Computed values

compound & space group & case & functional & remark & energy of substitution [eV] \\
\hline
alpha-silicon nitride & - & Ge incorporated on the Si sublattice (site 2 of 2), on 1 of 12 sublattice sites & SevenNet-0 (machine-learned potential) & - & 2.51 \\
ordered Ga$_{0.5}$Al$_{0.5}$As$_{0.75}$Sb$_{0.25}$ & Pmm2 & Ge incorporated on the Sb sublattice, on 1 of 4 sublattice sites & PET-OMat-S (machine-learned potential) & - & 0.49 \\
Cd2SeSO8 & Pm & In substituting for Cd (site 2 of 2), 1 in 4 & MACE-MPA-0+D3(BJ) (machine-learned potential) & - & -0.30 \\
CaPd$_2$Ge$_2$ & I4/mmm & Bi incorporated on the Ge sublattice, (001) biaxial strain ε$_∥$ = -1.5% (ordered-cell indexing), 1 of 10 sublattice sites & GGA-PBE & - & 0.90 \\
ordered GaTe$_{0.25}$Se$_{0.25}$S$_{0.5}$ & P3m1 & Al incorporated on the Ga sublattice (site 4 of 4), on 1 of 16 sublattice sites & PBE+D3(BJ) & doubtful & -0.43 \\
ordered In$_{0.8}$Ga$_{0.2}$As$_{0.4}$Sb$_{0.6}$ & Cm & Zn incorporated on the In sublattice (site 3 of 4), on 1 of 12 sublattice sites & r²SCAN+rVV10+SOC & doubtful: it includes the strain energy of another functional's geometry & 0.36 \\
HfZr$_2$Se$_6$ & P-1 & Ta incorporated on the Hf sublattice, on 1 of 4 sublattice sites & PET-MAD-S 1.6+D3(BJ) (machine-learned potential) & - & 1.96 \\
TaNbVN$_3$ & P3m1 & Sb incorporated on the Ta sublattice, on 1 of 4 sublattice sites & SevenNet-0 (machine-learned potential) & - & 4.67 \\